DFT results

## tetragonal W3FeCo4 [I4/mmm, No. 139]
MACE-MPA-0 (machine-learned potential) results
GH: 104.1 GPa
E_VRH: 272.9 GPa
maximum zone-centre phonon frequency ω_max of the modelled cell: 232.1 cm-1
Poisson's ratio from the Hill-averaged bulk and shear moduli: 0.311
polycrystalline longitudinal sound velocity: 5.202 km/s
isotropic aggregate VS: 2.723 km/s

## monoclinic HfZr2TaTe8 [C2/m, No. 12]
DFT-LDA results
density of states N(E) averaged over approximately EF ± 0.4 eV: 0.452 states/eV per atom

## orthorhombic Mn2Co3NiAu2N [Fmm2, No. 42]
DFT (PBEsol) results
volume: 12 Å³ per atom

## cubic ZrCu3S4 [P-43m, No. 215], -0.5% biaxial strain in the (001) plane
PET-MAD-S 1.6 (machine-learned potential) results
energy relative to the unstrained structure: 0.290 meV per atom
average in-plane stress (tensile positive): -0.442 GPa

## BeZn2Se2Te [P3m1]
HSE06 hybrid DFT results
computed band gap Eg: 1.7 eV

## orthorhombic Zr3Co3Zn2Hg [Ama2, No. 40], Pm order with 67% unlike pairs
MACE-MPA-0 (machine-learned potential) results
GH: 41.90 GPa
E_VRH: 113.5 GPa
maximum zone-centre phonon frequency ω_max of the modelled cell: 229.9 cm-1
energy per atom referenced to the Amm2-ordered phase with 33% unlike pairs: 15.07 meV per atom
Poisson's ratio from the Hill-averaged bulk and shear moduli: 0.354
polycrystalline longitudinal sound velocity: 4.579 km/s

## monoclinic CuP2MoSe6 [C2/c, No. 15]
optPBE-vdW results
remark: doubtful: it includes the strain energy of another functional's geometry
formation energy from the elements: -0.1 eV per atom

## monoclinic Cu2ZnSnS4 (copper zinc tin sulfide) [C2, No. 5]
B3PW91 results
computed band gap Eg: 1.6 eV